Calculated properties

According to DFT (PBEsol), AlCoRh (P3m1) has a N(E) within ~0.2 eV of E<sub>F</sub> of 0.881 states/eV per atom, a mean magnitude of the group velocity on the Fermi surface of 2.944 10⁵ m/s, a spin polarisation in the vicinity of the Fermi level of -35.57 % and a largest on-site spin moment of 0.990 Bohr magnetons.

According to DFT (PBEsol), GeSiTh<sub>2</sub> (Pmc2<sub>1</sub>) has a N(E) within ~0.2 eV of E<sub>F</sub> of 0.617 states/eV per atom.